DFT results

According to r2SCAN, an O atom (bonded to 1 In and 3 Zn; 3.19 Å from the defect) at an O vacancy holding one H (charge +1; as H on metal; the missing O was bonded to 5 Zn; nearest metals Zn at 1.9 Å, Zn at 2.0 Å, Zn at 2.1 Å, Zn at 2.4 Å and Zn at 2.5 Å) in amorphous In-Zn oxide (In:Zn = 1:2) (remark: not checked against measurements; a learned potential made the glass; without the cell's charged background, about 0.2 eV higher per unit of positive charge; with the core hole its sign may differ) has an initial-state O 1s binding energy relative to the average for oxygen in the defect-free film of -0.65 eV and a change in the atom's initial-state O 1s binding energy on introducing the defect of -0.18 eV.

At the r2SCAN level, an O atom (bonded to 4 In; 2.48 Å from the defect) at an O vacancy holding one H (charge -1; as H on metal; the missing O was bonded to 3 In; nearest metals In at 1.7 Å, In at 1.9 Å, In at 2.2 Å, In at 3.3 Å and In at 3.7 Å) in In₂O₃ in the amorphous phase (remark: not checked against measurements; a learned potential made the glass; the structure isn't a minimum in HSE06; it may ionize in a larger cell; metals trap two of the electrons, and in HSE06 such forms are almost never as stable as charge +1; without the cell's charged background, about 0.2 eV higher per unit of positive charge; with the core hole its sign may differ) shows an initial-state O 1s binding energy relative to the average for oxygen in the defect-free film of -0.24 eV and a change in the atom's initial-state O 1s binding energy on introducing the defect of -0.22 eV.

At the r2SCAN level, an O atom (bonded to 1 Ga and 2 Zn; 2.82 Å from the defect) (the lower in shift of 2 such) at an O vacancy holding two H (charge 0; as two H on metals; the missing O was bonded to 2 Ga and 1 Zn; nearest metals Ga at 2.0 Å, Zn at 2.0 Å, Ga at 2.3 Å, Ga at 3.2 Å and Ga at 3.2 Å) in amorphous gallium zinc oxide with an atomic Ga:Zn ratio of 2:1 (remark: not checked against measurements; a learned potential made the glass; with the core hole its sign may differ) shows an initial-state O 1s binding energy relative to the average for oxygen in the defect-free film of -0.34 eV and a change in the atom's initial-state O 1s binding energy on introducing the defect of 0.46 eV.

At the r2SCAN level, an O atom (bonded to 2 Ga and 1 Zn; 2.71 Å from the defect) at an O vacancy holding one H (charge +1; as H on metal; the missing O was bonded to 3 Ga and 1 Zn; nearest metals Ga at 1.8 Å, Ga at 2.0 Å, Ga at 2.4 Å, Zn at 2.6 Å and Ga at 3.6 Å) in amorphous In-Ga-Zn oxide (In:Ga:Zn = 1:4:1) (remark: not checked against measurements; a learned potential made the glass; without the cell's charged background, about 0.2 eV higher per unit of positive charge; with the core hole its sign may differ) shows an initial-state O 1s binding energy relative to the average for oxygen in the defect-free film of -0.57 eV and a change in the atom's initial-state O 1s binding energy on introducing the defect of 0.25 eV.

At the r2SCAN level, an O atom (bonded to 3 Ga; 3.87 Å from the defect) at an O vacancy (charge 0; the missing O was bonded to 1 In and 2 Ga; nearest metals In at 1.6 Å, Ga at 1.7 Å, Ga at 2.4 Å, Ga at 3.2 Å and Ga at 3.7 Å) in amorphous In-Ga oxide (In:Ga = 1:2) (remark: not checked against measurements; a learned potential made the glass; with the core hole its sign may differ) shows an initial-state O 1s binding energy relative to the average for oxygen in the defect-free film of 0.76 eV and a change in the atom's initial-state O 1s binding energy on introducing the defect of -0.07 eV.

According to r2SCAN, an O atom (neighbours In at 2.19 Å (which has 6 O), In at 2.20 Å (5 O), In at 2.25 Å (6 O), In at 2.30 Å (6 O); 2.02 Å from the defect) at an O vacancy (charge +2; the missing O was bonded to 2 In and 2 Ga; nearest metals Ga at 2.3 Å, Ga at 2.3 Å, In at 2.4 Å, In at 2.4 Å and In at 3.6 Å) in amorphous In-Ga oxide (In:Ga = 2:1) (remark: not checked against measurements; a learned potential made the glass; without the cell's charged background, about 0.2 eV higher per unit of positive charge; with the core hole its sign may differ) has an initial-state O 1s binding energy relative to the average for oxygen in the defect-free film of 0.29 eV and a change in the atom's initial-state O 1s binding energy on introducing the defect of 0.85 eV.

According to r2SCAN, an O atom (bonded to 4 In; 2.65 Å from the defect) at an O vacancy holding two H (charge 0; as two H on metals; the missing O was bonded to 4 In; nearest metals In at 2.2 Å, In at 2.2 Å, In at 2.2 Å, In at 2.4 Å and In at 3.7 Å) in amorphous indium gallium oxide with an atomic In:Ga ratio of 3:1 (remark: not checked against measurements; a learned potential made the glass; with the core hole its sign may differ) has an initial-state O 1s binding energy relative to the average for oxygen in the defect-free film of 0.31 eV and a change in the atom's initial-state O 1s binding energy on introducing the defect of -0.15 eV.

At the r2SCAN level, an O atom (bonded to 2 In, 1 Ga and 1 Zn; 3.57 Å from the defect) at an O vacancy holding one H (charge +1; as H on metal; the missing O was bonded to 2 In, 1 Ga and 1 Zn; nearest metals Ga at 1.8 Å, Zn at 2.1 Å, In at 2.2 Å, In at 2.5 Å and In at 3.4 Å) in amorphous In-Ga-Zn oxide (In:Ga:Zn = 3:2:1) (remark: not checked against measurements; a learned potential made the glass; without the cell's charged background, about 0.2 eV higher per unit of positive charge; with the core hole its sign may differ) shows an initial-state O 1s binding energy relative to the average for oxygen in the defect-free film of 0.06 eV and a change in the atom's initial-state O 1s binding energy on introducing the defect of 0.14 eV.

At the r2SCAN level, an O atom (bonded to 2 Ga and 1 Zn; 3.46 Å from the defect) at interstitial H (charge -1; as H on metal; nearest metals Ga at 1.6 Å, Ga at 1.7 Å, Ga at 2.8 Å, Ga at 3.0 Å and Ga at 3.1 Å) in amorphous gallium zinc oxide with an atomic Ga:Zn ratio of 5:1 (remark: not checked against measurements; a learned potential made the glass; usually not the lowest form at this charge; without the cell's charged background, about 0.2 eV higher per unit of positive charge; with the core hole its sign may differ) shows an initial-state O 1s binding energy relative to the average for oxygen in the defect-free film of 0.19 eV and a change in the atom's initial-state O 1s binding energy on introducing the defect of 0.00 eV.

At the r2SCAN level, an O atom (bonded to 3 In; 3.37 Å from the defect) at an O vacancy (charge 0; the missing O was bonded to 3 In; nearest metals In at 1.7 Å, In at 2.3 Å, In at 2.5 Å, In at 3.0 Å and In at 3.2 Å) in amorphous indium zinc oxide with an atomic In:Zn ratio of 2:1 (remark: not checked against measurements; a learned potential made the glass; the structure isn't a minimum in HSE06; with the core hole its sign may differ) shows an initial-state O 1s binding energy relative to the average for oxygen in the defect-free film of 0.14 eV and a change in the atom's initial-state O 1s binding energy on introducing the defect of -0.09 eV.

According to r2SCAN, an O atom (bonded to 1 Ga and 2 Zn; 3.57 Å from the defect) at an O vacancy holding one H (charge -1; as H on metal; the missing O was bonded to 2 In and 1 Ga; nearest metals In at 1.6 Å, Ga at 2.4 Å, In at 2.4 Å, Ga at 2.8 Å and Zn at 3.1 Å) in amorphous mixed oxide of indium, gallium and zinc in the atomic proportions 2:3:1 (remark: not checked against measurements; a learned potential made the glass; metals trap two of the electrons, and in HSE06 such forms are almost never as stable as charge +1; without the cell's charged background, about 0.2 eV higher per unit of positive charge; with the core hole its sign may differ) has an initial-state O 1s binding energy relative to the average for oxygen in the defect-free film of -0.83 eV and a change in the atom's initial-state O 1s binding energy on introducing the defect of -0.19 eV.

According to r2SCAN, an O atom (bonded to 4 Zn; 3.12 Å from the defect) at interstitial H (charge -1; as a hydroxyl; nearest metals Zn at 2.5 Å, Zn at 2.6 Å, Zn at 2.7 Å, Zn at 2.8 Å and Zn at 2.9 Å) in amorphous gallium zinc oxide with an atomic Ga:Zn ratio of 1:5 (remark: not checked against measurements; a learned potential made the glass; metals trap two of the electrons, and in HSE06 such forms are almost never as stable as charge +1; includes a lasting rearrangement of the glass; without the cell's charged background, about 0.2 eV higher per unit of positive charge; with the core hole its sign may differ) has an initial-state O 1s binding energy relative to the average for oxygen in the defect-free film of -0.31 eV and a change in the atom's initial-state O 1s binding energy on introducing the defect of -0.02 eV.

According to r2SCAN, an O atom (bonded to 1 In and 3 Zn; 3.52 Å from the defect) at an O vacancy (charge 0; the missing O was bonded to 2 In, 1 Ga and 1 Zn; nearest metals Zn at 1.7 Å, In at 2.1 Å, In at 2.1 Å, Ga at 2.5 Å and In at 3.3 Å) in amorphous mixed oxide of indium, gallium and zinc in the atomic proportions 1:2:1 (remark: not checked against measurements; a learned potential made the glass; with the core hole its sign may differ) has an initial-state O 1s binding energy relative to the average for oxygen in the defect-free film of 0.16 eV and a change in the atom's initial-state O 1s binding energy on introducing the defect of -0.20 eV.

At the r2SCAN level, an O atom (neighbours Zn at 1.98 Å (which has 3 O), In at 2.09 Å (5 O), In at 2.18 Å (6 O), In at 2.18 Å (4 O); 2.59 Å from the defect) at an O vacancy holding one H (charge +1; as H on metal; the missing O was bonded to 2 In and 2 Zn; nearest metals Zn at 1.8 Å, In at 2.0 Å, In at 2.5 Å, Zn at 2.7 Å and In at 3.5 Å) in amorphous In-Ga-Zn oxide (In:Ga:Zn = 2:1:3) (remark: not checked against measurements; a learned potential made the glass; without the cell's charged background, about 0.2 eV higher per unit of positive charge; with the core hole its sign may differ) shows an initial-state O 1s binding energy relative to the average for oxygen in the defect-free film of 0.02 eV and a change in the atom's initial-state O 1s binding energy on introducing the defect of 0.39 eV.

According to r2SCAN, an O atom (bonded to 2 In and 1 Zn; 3.00 Å from the defect) at an O vacancy holding one H (charge +1; as H on metal; the missing O was bonded to 1 In and 3 Zn; nearest metals In at 1.8 Å, Zn at 2.1 Å, Zn at 2.3 Å, Zn at 3.1 Å and Zn at 3.3 Å) in amorphous indium zinc oxide with an atomic In:Zn ratio of 1:1 (remark: not checked against measurements; a learned potential made the glass; includes a lasting rearrangement of the glass; without the cell's charged background, about 0.2 eV higher per unit of positive charge; with the core hole its sign may differ) has an initial-state O 1s binding energy relative to the average for oxygen in the defect-free film of -0.41 eV and a change in the atom's initial-state O 1s binding energy on introducing the defect of 0.24 eV.

At the r2SCAN level, an O atom (bonded to 3 In and 1 Zn; 3.45 Å from the defect) at an O vacancy (charge 0; the missing O was bonded to 2 In and 1 Zn; nearest metals Zn at 1.7 Å, In at 2.1 Å, In at 2.5 Å, Zn at 2.7 Å and In at 3.0 Å) in amorphous In-Zn oxide (In:Zn = 5:1) (remark: not checked against measurements; a learned potential made the glass; it may ionize in a larger cell; with the core hole its sign may differ) shows an initial-state O 1s binding energy relative to the average for oxygen in the defect-free film of 0.20 eV and a change in the atom's initial-state O 1s binding energy on introducing the defect of 0.38 eV.

According to r2SCAN, an O atom (bonded to 4 Zn; 3.73 Å from the defect) at interstitial H (charge +1; as a hydroxyl; nearest metals Zn at 2.3 Å, Zn at 2.5 Å, Ga at 2.6 Å, Zn at 2.8 Å and Zn at 2.9 Å) in amorphous gallium zinc oxide with an atomic Ga:Zn ratio of 1:2 (remark: not checked against measurements; a learned potential made the glass; without the cell's charged background, about 0.2 eV higher per unit of positive charge; with the core hole its sign may differ) has an initial-state O 1s binding energy relative to the average for oxygen in the defect-free film of -0.34 eV and a change in the atom's initial-state O 1s binding energy on introducing the defect of 0.09 eV.

At the r2SCAN level, an O atom (bonded to 3 Ga; 3.00 Å from the defect) at an O vacancy (charge 0; the missing O was bonded to 3 Ga; nearest metals Ga at 1.6 Å, Ga at 1.8 Å, Ga at 2.1 Å, Ga at 3.1 Å and Ga at 3.3 Å) in Ga₂O₃ in the amorphous phase (remark: not checked against measurements; a learned potential made the glass; with the core hole its sign may differ) shows an initial-state O 1s binding energy relative to the average for oxygen in the defect-free film of 0.13 eV and a change in the atom's initial-state O 1s binding energy on introducing the defect of -0.27 eV.

According to r2SCAN, an O atom (bonded to 3 Ga; 2.30 Å from the defect) at interstitial H (charge -1; as H on metal; nearest metals Ga at 1.7 Å, Ga at 1.8 Å, Ga at 2.7 Å, Ga at 3.2 Å and Ga at 3.2 Å) in amorphous indium gallium oxide with an atomic In:Ga ratio of 1:5 (remark: not checked against measurements; a learned potential made the glass; usually not the lowest form at this charge; without the cell's charged background, about 0.2 eV higher per unit of positive charge; with the core hole its sign may differ) has an initial-state O 1s binding energy relative to the average for oxygen in the defect-free film of -0.11 eV and a change in the atom's initial-state O 1s binding energy on introducing the defect of -0.66 eV.

According to r2SCAN, an O atom (bonded to 2 In and 1 Ga; 3.97 Å from the defect) at an O vacancy with one H 2.3 Å away (charge -1; as H on metal; the missing O was bonded to 3 In and 1 Ga; the metals nearest to the vacant site are Ga at 1.8 Å, In at 2.1 Å, In at 2.3 Å, In at 2.7 Å and Zn at 3.0 Å) in amorphous mixed oxide of indium, gallium and zinc in the atomic proportions 3:1:2 (remark: not checked against measurements; a learned potential made the glass; the structure isn't a minimum in HSE06; it may ionize in a larger cell; metals trap two of the electrons, and in HSE06 such forms are almost never as stable as charge +1; without the cell's charged background, about 0.2 eV higher per unit of positive charge; with the core hole its sign may differ) has an initial-state O 1s binding energy relative to the average for oxygen in the defect-free film of -0.22 eV and a change in the atom's initial-state O 1s binding energy on introducing the defect of 0.07 eV.

According to r2SCAN, an O atom (bonded to 2 Ga and 1 Zn; 2.96 Å from the defect) at an O vacancy with one H 2.4 Å away (charge -1; as H on metal; the missing O was bonded to 1 Ga and 2 Zn; the metals nearest to the vacant site are Ga at 1.4 Å, Zn at 1.6 Å, Zn at 1.7 Å, Ga at 3.3 Å and Ga at 3.4 Å) in amorphous gallium zinc oxide with an atomic Ga:Zn ratio of 1:1 (remark: not checked against measurements; a learned potential made the glass; metals trap two of the electrons; without the cell's charged background, about 0.2 eV higher per unit of positive charge; with the core hole its sign may differ) has an initial-state O 1s binding energy relative to the average for oxygen in the defect-free film of 0.40 eV and a change in the atom's initial-state O 1s binding energy on introducing the defect of -0.11 eV.

According to r2SCAN, an O atom (bonded to 3 In; 3.36 Å from the defect) at interstitial H (charge +1; as a hydroxyl; nearest metals Ga at 2.4 Å, Ga at 2.7 Å, In at 2.8 Å, In at 2.8 Å and In at 2.8 Å) in amorphous In-Ga oxide (In:Ga = 1:1) (remark: not checked against measurements; a learned potential made the glass; without the cell's charged background, about 0.2 eV higher per unit of positive charge; with the core hole its sign may differ) has an initial-state O 1s binding energy relative to the average for oxygen in the defect-free film of -0.13 eV and a change in the atom's initial-state O 1s binding energy on introducing the defect of 0.32 eV.

At the r2SCAN level, an O atom (neighbours Zn at 1.87 Å (which has 4 O), Zn at 1.90 Å (4 O), Zn at 1.93 Å (4 O); 2.41 Å from the defect) at an O vacancy holding one H (charge +1; as H on metal; the missing O was bonded to 1 Ga and 3 Zn; nearest metals Zn at 1.7 Å, Zn at 2.1 Å, Ga at 2.7 Å, Zn at 2.7 Å and Ga at 3.5 Å) in amorphous mixed oxide of indium, gallium and zinc in the atomic proportions 1:3:6 (remark: not checked against measurements; a learned potential made the glass; without the cell's charged background, about 0.2 eV higher per unit of positive charge; with the core hole its sign may differ) shows an initial-state O 1s binding energy relative to the average for oxygen in the defect-free film of -0.08 eV and a change in the atom's initial-state O 1s binding energy on introducing the defect of 0.52 eV.

According to r2SCAN, an O atom (bonded to 2 Ga and 1 Zn; to 1 Ga and 2 Zn without the defect; 2.62 Å from the defect) at an O vacancy with one H 2.1 Å away (charge -1; as H on metal; the missing O was bonded to 1 In, 1 Ga and 1 Zn; the metals nearest to the vacant site are Zn at 1.5 Å, Ga at 1.6 Å, In at 2.4 Å, Ga at 3.1 Å and Zn at 3.3 Å) in amorphous mixed oxide of indium, gallium and zinc in the atomic proportions 1:3:2 (remark: not checked against measurements; a learned potential made the glass; the structure isn't a minimum in HSE06; metals trap two of the electrons, and in HSE06 such forms are almost never as stable as charge +1; without the cell's charged background, about 0.2 eV higher per unit of positive charge; with the core hole its sign may differ) has an initial-state O 1s binding energy relative to the average for oxygen in the defect-free film of -0.03 eV and a change in the atom's initial-state O 1s binding energy on introducing the defect of -0.32 eV.

According to r2SCAN, an O atom (bonded to 2 In and 2 Zn; 3.46 Å from the defect) at an O vacancy holding one H (charge -1; as H on metal; the missing O was bonded to 4 In; nearest metals In at 1.7 Å, In at 1.8 Å, In at 2.2 Å, In at 2.4 Å and Zn at 3.2 Å) in amorphous mixed oxide of indium, gallium and zinc in the atomic proportions 5:1:3 (remark: not checked against measurements; a learned potential made the glass; it may ionize in a larger cell; metals trap two of the electrons, and in HSE06 such forms are almost never as stable as charge +1; without the cell's charged background, about 0.2 eV higher per unit of positive charge; with the core hole its sign may differ) has an initial-state O 1s binding energy relative to the average for oxygen in the defect-free film of 0.01 eV and a change in the atom's initial-state O 1s binding energy on introducing the defect of 0.02 eV.

At the r2SCAN level, an O atom (neighbours Ga at 1.87 Å (which has 4 O), Ga at 1.88 Å (4 O), In at 2.07 Å (4 O)) in amorphous mixed oxide of indium, gallium and zinc in the atomic proportions 10:1:1 (no defects, quench #6) (remark: not checked against measurements; a learned potential made the glass) shows an initial-state O 1s binding energy relative to the average for oxygen in the defect-free film of 0.90 eV.